First-principles data

PBEsol run on monoclinic Ta₆WC₇ (C2/m, No. 12) finished: lowest optical phonon at the zone centre (negative if imaginary) = 104.3 cm⁻¹